Calculated properties

With r²SCAN shifted to the HSE06 gap, we obtain for WCoLa₃O₆S₃ [P6₃/m] a calculated optical absorption onset relative to Eg of 0.09 eV, a direct absorption onset at α = 10 μm⁻¹ of 2.15 eV, an optical absorption coefficient for vertical transitions at a wavelength of 589 nm of 4.2 per μm and an ideal PCE at 0.5 μm absorber thickness (direct transitions only) of 20.5 %.

With HSE, we obtain for Cs2ZrMo3O12 [C2/c] a calculated Eg of 5.12 eV.

Calculations on MnGeAsO [P4/nmm] with r²SCAN+rVV10 yield a logarithmic volume derivative of the magnetic moment of 0.32 and a bulk modulus of 32.4 GPa.

Calculations on Tc₂HgLaO₈ [P-3m1] with HSE yield a calculated spin-resolved band gap (one channel) of 2.36 eV.